Cs₂Na₂Mg₄Sb₃As (I4mm) | DFT-HSE06 (remark: doubtful: it includes the strain energy of another functional's geometry) | energy of mixing from CsNaMg2Sb2 and CsNaMg2As2 in the P4mm structure 15.85 meV/atom